Simulation summary

With DFT-r2SCAN, we obtain for AlMo6Ti2 [C2/m] a rigidity modulus of 77.0 GPa, a modulus of elasticity in tension of 206 GPa, a Poisson's ratio ν of 0.34, a density of 8.25 g/cc, a bulk modulus (K) of 210 GPa and a universal anisotropy index (5G_V/GR + KV/KR − 6) of 0.12.

With DFT-r2SCAN, we obtain for Ag2MgY [Fm-3m] a V/N of 21.1 Å3/atom.

Calculations on Cs2TlCrBr6 [Fm-3m] with r²SCAN+U+rVV10 yield a Bader volume averaged over Cs sites of 41.1 Å³, a Bader volume averaged over Tl sites of 27.8 Å³, a Bader volume averaged over Cr sites of 10.2 Å³ and a Bader volume averaged over Br sites of 38.1 Å³.

With DFT-r2SCAN, we obtain for MoRuRhPt [Pmmm] an ε1 at 633 nm of -7.1 and an absorptive part ε2 of the complex permittivity for 633 nm light of 49.